Calculated properties

Formula & Space group & Case & Method & Remark & Result \\
\hline
substitutional Cl on the Al sublattice at the NiAl(110)/N-terminated wurtzite AlN(000-1) coincidence interface & - & solute occupying an Al site 0.9 Å from the interface plane, one per 0.93 nm², surface cells matched 8:11, rotated by 12.4°, AlN strained 3.7% and -2.7% & r²SCAN & not checked against measurements; an idealized interface, with no sites tried inside the AlN & segregation energy from substitutional solution in the NiAl bulk (negative when the solute is bound) -2.76 eV \\
aqueous Si(OH)2F-OSi(OH)3 + H3PO4 reaction (Si–O cleavage, SiO2 cluster model) & - & etchant 1 mol dm⁻³, 1 additional explicit solvent water, associative mechanism & ωB97M-V/SMD//B3LYP-D4 & this method missed its lab check; in ωB97M-V/SMD it lies below a neighboring minimum, so is no barrier from that side & ΔG‡(TS1) vs. separated reactants (Si–O formation, 25 °C) 16.8 kJ mol⁻¹ \\
H-terminated 4H-SiC(0001) (one H per surface Si atom) & - & etch step (*C)3Si• + CF4(g) → (*C)3SiF + CF3(g) (the dangling bond taking F from CF4), 0.98 nm² supercell & HSE06-D3(BJ)//r2SCAN+rVV10 with a ωB97M-V cluster correction & not checked against measurements; on the hexagonally stacked one of this polytype's two terraces & initial-state adsorption energy E_ad (negative for binding) -0.11 eV; reaction energy ΔE_r (free reactants → free products) -1.16 eV; reaction energy from separated reactants to adsorbed products -1.31 eV; desorption energy E_des of the volatile product 0.16 eV \\
a single Mn adatom on Ru(0001) under 1.5% of biaxial tension & - & - & r2SCAN+rVV10 & this method missed its lab check on metal adatoms & ΔE_ads from the free atom (negative = exothermic) -3.712 eV \\
initially unpassivated silver (111) surface with hydrogen adsorbed to an areal density of 27.8 atoms/nm² & - & surface unit cell of 0.86 nm² & RPBE//r2SCAN+rVV10 & a rebuilt layer, which a real surface needn't reach; r2SCAN+rVV10 missed its lab check on level shifts & φ 4.71 eV; work-function difference, modified minus unmodified surface 0.45 eV \\
ZrO2:Ce (Pca2₁, Ce on 12.5% of cation sites) & - & Zr28Ce4O64 SQS (one configuration), (111) film strained biaxially by 0%, collective polarization reversal, o-t-o path & GGA-PBEsol & not checked against measurements & ferroelectric switching barrier 22.9 meV per formula unit; end-point energy difference of the switching path (final minus initial) at fixed dopant arrangement 2.9 meV per formula unit; c-axis spontaneous polarization, half the polarization change on switching 47.9 μC cm⁻² \\
the reaction Ni(acac)2(g) + 3/2 HCHO(g) → Ni(s) + 3 C2H2(g) + 11/2 CO(g) + 11/2 H2(g) & - & acac: acetylacetonate & CCSD(T) with measured sublimation enthalpies & - & reaction enthalpy at 298 K 10.21 eV \\
alpha-Al2O3 & R-3c & V_O–Ge_Al center, spin magnetic moments of 0 and 1 μB in charge states -1 and -2, respectively & DD-r2SCAN & a lower electronic state was found; such values missed their lab check & energy released on relaxing charge state -1 from the equilibrium geometry of charge state -2 to its own 1.44 eV; energy released on relaxing charge state -2 from the equilibrium geometry of charge state -1 to its own 2.41 eV \\
PF3-precovered Mo(110) (3.6 PF3 per nm²) with adsorbed CH3CHOH & - & 1.12 nm² surface supercell & r2SCAN+rVV10//rev-vdW-DF2 & the same calculation in rev-vdW-DF2 missed its lab check on clean surfaces & formation energy relative to CH4(g), H2O(g) and H2(g) 0.76 eV; change in adsorption energy relative to the clean surface (positive = weaker binding) -0.27 eV \\
gaseous GeMe2(NH2)2 & - & name: diaminodimethylgermane & G0W0@ωB97X-D3(BJ)//ωB97X-D3(BJ) & - & ionisation energy of occupied level 1, counted from the highest, degenerate levels grouped 9.1 eV; ionisation energy of occupied level 2, counted from the highest, degenerate levels grouped 10.5 eV; ionisation energy of occupied level 3, counted from the highest, degenerate levels grouped 10.9 eV; ionisation energy of occupied level 4, counted from the highest, degenerate levels grouped 11.5 eV; ionisation energy of occupied level 5, counted from the highest, degenerate levels grouped 13.1 eV; ionisation energy of occupied level 6, counted from the highest, degenerate levels grouped 14.0 eV \\
m-HfO2 & - & Sr_Hf–S_O center, charge +1, spin 1/2, on the O site with 3 Hf at a mean 2.08 Å, about C1 symmetry, nucleus: Sr with 6 O at 2.25 to 2.51 Å and 1 S at 2.74 Å, part of the defect, 2.74 Å from the atom with the most spin & r2SCAN on HSE06 geometries & this charge is never the stable one; the isotropic part lacks core polarization & ⁸⁷Sr Fermi contact constant a -3.69 MHz; b(⁸⁷Sr) (hyperfine convention A∥ = a + 2b) -2.12 MHz \\
monoclinic ZrO2 & P21/c & Y_Zr–Nb_Zr center, charge -1, spin 1/2, about C1 symmetry, nucleus: Zr with 7 O at 2.05 to 2.28 Å, 3.42 Å from the atom with the most spin & r2SCAN on HSE06 geometries & not checked against measurements & e²qQ/h (⁹¹Zr) -23.0 MHz \\
an O vacancy near the interface of orthorhombic HfO2(100) on amorphous Al2O3 & - & 4.6 Å into the orthorhombic HfO2 from interface 2, at a site bonded to 3 Hf & TASK & one site in one model; a metastable level in HSE06; the same calculation in HSE06 missed its lab check & ε(0/-1) − E_VBM (orthorhombic HfO2) 5.09 eV; ε(-1/-2) − E_VBM (orthorhombic HfO2) 4.78 eV \\
Hf & P63/mmc & Cu substituting for Hf at the I2 intrinsic stacking fault on (0001) & r²SCAN & this method missed its lab check & Δγ per 1% of sites (dilute random solution estimate) -12.7 mJ/m² \\
TaN & P-62m & interstitial Ga & optB86b-vdW on r2SCAN geometries & not checked against measurements; may not be converged with the cell's size; it pushes an atom of N off its site & heat of solution of Ga from bulk gallium 7.66 eV \\
ScAl & Pm-3m & vacancy-mediated Co diffusion, on the Sc sublattice, in a pair with one Sc vacancy & r²SCAN & not checked against measurements; the whole cell distorts, so it may depend on the cell's size; activation energies built on it missed their lab check & E_m (3D) 1.43 eV; peak energy of the highest impurity–vacancy exchange step, measured from the most strongly bound impurity–vacancy pair 1.43 eV \\
diamond cubic Si & Fd-3m & Sb_Si–Au_Si center, charge -1, spin 1/2, about Cs symmetry, nucleus: Si with 4 Si at 2.36 to 2.37 Å, 3.8 Å from the atom with the most spin, mean of 2 alike & HSE & the isotropic part lacks core polarization & ²⁹Si principal hyperfine coupling constant (smallest in magnitude) -19.0 MHz; intermediate-magnitude principal value of the ²⁹Si hyperfine tensor -20.7 MHz; ²⁹Si principal hyperfine coupling constant of largest magnitude -31.2 MHz \\
wurtzite GaN & P63mc & Fe_Ga–Ca_Ga center, charge 0, spin 2, about Cs symmetry, nucleus: Ca with 4 N at 2.21 to 2.28 Å, part of the defect, 3.15 Å from the atom with the most spin & r2SCAN on HSE06 geometries & - & C_Q(⁴³Ca) -1.54 MHz; spin-up minus spin-down electron count in the atom's Voronoi cell 0.001 electrons \\
dissociative ionization of gaseous TeCl(NiPr2) by electron impact to give TeCl, rearranged NiPr2⁺ and 2 outgoing electrons & - & - & PBE0-D3(BJ)//ωB97X-D3(BJ) & not checked against measurements & thermochemical threshold at 0 K 6.59 eV \\
WC & P-6m2 & vacancy-mediated Sn diffusion, substitutional on the C site, paired with a C vacancy, chemical potentials limited by the elemental phases or spontaneous vacancy formation, competing compounds neglected & optB86b-vdW on r2SCAN geometries & the same calculation in r2SCAN missed its lab check; an upper bound; diffusion in real samples may be far faster & activation energy for diffusion including vacancy formation in the tungsten-rich limit 5.47 eV; activation energy for diffusion including vacancy formation in the carbon-rich limit 5.96 eV \\
ordered Hf0.5Zr0.5O2 & Pc & Ta_Hf–La_Zr center, polar orthorhombic phase, Hf and Zr in alternate (001) planes, charge -1, spin 1/2, about C1 symmetry, nucleus: O with 1 Ta at 2.07 Å, 2 Zr at 2.13 to 2.25 Å and 1 Hf at 2.29 Å, 2.07 Å from the atom with the most spin & r2SCAN on HSE06 geometries & in a test radical the isotropic part was over 25% off the all-electron value & a_iso(¹⁷O) -0.78 MHz; electron–nuclear dipolar coupling constant T for ¹⁷O (A∥ = A_iso + 2T) -2.85 MHz \\
reaction AlH3(N(CH3)3)* → AlH2(N(CH3)3)* + H* on Al-terminated RuAl(100) precovered with 7.4 CO per nm² & - & 1.07 nm² surface supercell & harmonic transition-state theory on RPBE//rev-vdW-DF2 & may be too fast, as any rise to the separated fragments isn't counted & log10(k_f/s⁻¹) at 200 °C 1.0; log10(k_f/s⁻¹) at 300 °C 3.2; log10(k_f/s⁻¹) at 400 °C 4.7; log10 γ (reaction probability per gas-phase collision with the surface, no blocking by the layer, 300 °C) -8.1 \\
Pt impurity at the Σ5 (210)[001] symmetric tilt grain boundary in face-centered cubic Rh & - & 0.81 nm² per solute atom & r²SCAN & this method missed its lab check & solute binding energy at the most stable site relative to a substitutional site in bulk Rh, negative if bound -0.29 eV \\
amorphous indium-gallium oxide (3:1 In:Ga) & - & H atom (of a hydroxyl; nearest O at 0.974 and 1.92 Å; its O has In at 2.13 Å (which has 6 O), Ga at 2.20 Å (5 O), In at 2.25 Å (6 O)) at interstitial H (charge +1; as a hydroxyl; nearest metals Ga at 2.2 Å, In at 2.6 Å, In at 2.6 Å, In at 2.7 Å and In at 2.7 Å) & LAK on r2SCAN geometries & such values missed their lab check, which had only other elements; a learned potential made the glass & ²H NMR quadrupolar coupling parameter C_Q 0.265 MHz; electric field gradient asymmetry parameter 0.03 \\
oxidation of the Ge–Si bond in SiGe (modeled by the cluster Ge(SiH3)2(OH)-SiH3) by H2O2 combined with NH3 in aqueous solution & - & 1 mol dm⁻³ preassociated etchant, 3 further water molecules treated explicitly, oxidation in more than one elementary step & B3LYP-D4/C-PCM & this method missed its lab check; ωB97M-V's barriers for Ge and SiGe are far above those from measured etch rates & increase in Gibbs energy at 25 °C across the pair of points setting the barrier in ωB97M-V 54.4 kJ mol⁻¹ \\
Ge–Ge bond scission in GeH(OH)2-GeH3 (Ge cluster model) by aqueous OH⁻ in the presence of N(CH3)4⁺ & - & with 3 extra water molecules treated explicitly, 1 mol L⁻¹ preassembled etchant, via an associative pathway & PBE0-D3(BJ)/SMD//B3LYP-D4 & this method missed its lab check & G(product complex) − G(separated reactants) at 25 °C 4.8 kJ mol⁻¹ \\
cleavage of the Mo–O bond by aqueous HF2⁻ in the MoO2(OH)-OMoO2OH cluster model of MoO3 & - & 1 M etchant, 4 more waters treated explicitly, bond from the metal to the incoming group forms first & ωB97M-V/SMD//B3LYP-D4 & this method missed its lab check; the change with temperature is unreliable; the metal has fewer neighbors than in many solids, so may react far more easily than its film; the metal may hold too few waters; ωB97M-V's barriers on metals are below measured ones; forms with a further bridge, which can be much lower, were left out & Gibbs free energy of activation ΔG‡ at 80 °C for the greatest climb from the reactants or any previously reached minimum 27.4 kJ mol⁻¹; log₁₀(k_TST/s⁻¹) per bond (80 °C, [etchant] = 1 M) 8.8 \\
interstitial O near the SiO2/Si(111) interface & - & 0.7 Å on the Si side of interface 2, coordinated by 2 Si at charge 0 and by 2 Si at charge -2 & HSE & one site in one model; one charge is only metastable; its rebonding leaves an atom further out short of a bond; the defect moves or rebonds away from this site; its depth differs with its charge; this method missed its lab check; includes rebonding & vertical transition level relative to the Si valence band maximum, q = -1 → 0 0.58 eV; lattice relaxation energy following the vertical -1 → 0 transition 2.68 eV; 1D configuration coordinate offset ΔQ, charge states 0/-1 18.2 amu^½ Å \\
an O vacancy near the interface of amorphous La2O3 on amorphous SiO2 & - & 1.5 Å into the amorphous SiO2 from interface 2, at a site bonded to 1 La + 2 Si & HISS & one site in one model; includes a wider rearrangement of the stack; not converged with the cell's size; the same calculation in HSE06 missed its lab check & Hubbard U of the defect level, U_eff, with q = +1 as the middle charge state 0.36 eV \\
H atom transfer from adsorbed CH3N(CH3)CH2CH to the Al-terminated NiAl(100) surface, leaving CH3N(CH3)CHCH* & - & - & harmonic transition-state theory on optB88-vdW//rev-vdW-DF2 & the same calculation in rev-vdW-DF2 missed its lab check on barriers & log10(k_f/s⁻¹) at 200 °C 5.3; log10(k_f/s⁻¹) at 300 °C 6.8; log10(k_f/s⁻¹) at 400 °C 7.8; log10 k_b (s⁻¹ per site, unit coverages) at 300 °C 1.7 \\
amorphous Ga-Zn oxide (Ga:Zn = 1:2) & - & Zn atom (bonded to 4 O; 3.79 Å from the defect) at interstitial H (charge -1; as a hydroxyl; nearest metals Zn at 2.4 Å, Zn at 2.4 Å, Zn at 2.4 Å, Zn at 2.7 Å and Ga at 2.9 Å) & HSE06 on r2SCAN geometries & such values missed their lab check; a learned potential made the glass; it may ionize in a larger cell; metals trap two of the electrons, and in HSE06 such forms are almost never as stable as charge +1; includes a lasting rearrangement of the glass & ⁶⁷Zn NMR quadrupolar coupling parameter C_Q -10.8 MHz \\
amorphous multicomponent oxide with In, Ga and Zn cations in a mole ratio of 3:1:2 & - & O atom (bonded to 3 In and 1 Ga; 2.99 Å from the defect) at an O vacancy with one H 2.0 Å away (charge -1; as H on metal; the missing O was bonded to 3 In; the metals nearest to the vacant site are In at 1.7 Å, In at 1.7 Å, In at 2.2 Å, Ga at 3.6 Å and Ga at 3.6 Å) & r²SCAN & not checked against measurements; a learned potential made the glass; metals trap two of the electrons, and in HSE06 such forms are almost never as stable as charge +1; without the cell's charged background, about 0.2 eV higher per unit of positive charge; with the core hole its sign may differ & O 1s BE shift (initial state only) vs. mean O BE of the defect-free film 0.63 eV; ΔE_B(O 1s, initial state) with respect to the same site in the defect-free cell 0.06 eV \\